Compound  Symmetry  Method  Remark  net spin moment [μ_B/atom]
Ti2AlO  P63/mmc  r2SCAN  -  0.00
TiNbN2  P4/mmm  r2SCAN  -  0.00
monoclinic SnNiCu2O4  #10  r2SCAN+U  -  0.00
TmGeO  P-3m1  r2SCAN  4f moments left out  0.00
monoclinic Te2O5  #4  HSE06+D3  -  0.00
trigonal HgSi18C18  #164  r2SCAN  -  0.00
orthorhombic InLi2PO2N2  #31  HSE06  -  0.00
Be2As2O7  Pmn21  HSE06  -  0.00
chalcopyrite InLiTe2  -  r2SCAN+rVV10  -  0.00
Hg8ZrTi7O24  R3  r2SCANh  -  0.00
tetragonal GaAuCd2Te4  #82  r2SCAN+rVV10  -  0.00
monoclinic Zn2CdI6  #7  r2SCAN+rVV10  -  0.00
orthorhombic B2CN  #38  r2SCAN  -  0.00
tetragonal CoBa2NaN2  #136  r2SCAN  -  0.33
Ca2BeSi2O7  P-421m  r2SCAN  -  0.00
monoclinic IrFe3CoS13  #4  r2SCAN  -  0.00
Li8Mg4Hg3CdP8  P-4  r2SCAN  -  0.00
Be4BC  P4/mmm  r2SCAN  -  0.00
MoBO3  R-3c  PBE0  -  0.00
trigonal AlInTe2ICl  #156  r2SCAN+rVV10  -  0.00
tetragonal Au5CuZr3  #107  r2SCAN  the magnetic order is undecided  0.04
monoclinic MnCO3  #13  r2SCAN+U  -  0.00
cubic GaIn2LiF6  #225  r2SCAN  -  0.00
triclinic Ga3Ba3N5  #2  HSE06  -  0.00
orthorhombic WVBiO6  #33  r2SCAN+U  -  0.22
monoclinic Al3Zn2SiAsTe7  #6  HSE06  -  0.00
tetragonal Ga2Zn2La  #139  PBEsol  -  0.00
tetragonal OsLuSi3  #107  r2SCAN  -  0.00
trigonal Al5ZnAs6  #157  r2SCAN  -  0.00
tetragonal Cu2BaKSb2  #99  r2SCAN+rVV10  -  0.00
trigonal NbTi2Te6  #162  r2SCAN+D4  the magnetic order is undecided  0.00
orthorhombic SnZrCdS4  #74  r2SCAN+rVV10  -  0.00